We ran hybrid DFT (HSE06) on InBiSe2 (R3m) and found that its lattice constant a is 4.184 Å, its lattice constant c is 23.85 Å, its density is 6.635 g/cm³, its mean distance to the nearest neighbour is 2.963 Å and its shortest distance between two atoms is 2.883 Å.

When Al4P3As (P3m1) is calculated with DFT (r2SCAN), the lattice constant a is 3.898 Å and the lattice constant c is 12.81 Å.